When TaWMo2Ge4Si4 (Imm2) is calculated with PBEsol, the density of states within about 0.4 eV of the Fermi energy is 0.298 states/eV per atom.

We ran PBEsol on monoclinic BiSb₃Se₂Te₄ (010) (Cm) (t_film = 6.3 Å) and found that its γ_surf is 0.4 J/m2.